Calculated properties

VAgAl2(110) surface in No. 123, 3.9 Å film; vdW-DF-C09; work function φ 4.05 eV
ScNi2Al2 in No. 129, Lu dopant on a Sc site, 1 in 8; HSE06 hybrid DFT; near-Fermi-level density of states (DOS, window half-width ≈ 0.4 eV) 0.470 states/eV per atom
Ga6P2AsSb3 in P3m1, neutral Sb-on-P antisite (site 1 of 2), 36-atom cell; TM; calculated electronic gap between occupied and empty levels 0.000 eV
δ′-Ti2N, W dopant on a Ti site, 1 in 20; r2SCAN+SOC; near-Fermi-level density of states (DOS, window half-width ≈ 0.4 eV) 0.481 states/eV per atom